First-principles data

DFT-LDA run on ordered LiSe0.75S0.25 in P3m1, No. 156 (remark: without LO-TO splitting) finished: ω_max(Γ) = 346 cm^-1
GGA-PBEsol run on FeCu2Ga4 in I4/mmm finished: minimum optical phonon frequency ω_min at the Γ point (imaginary modes negative) = 73.09 cm^-1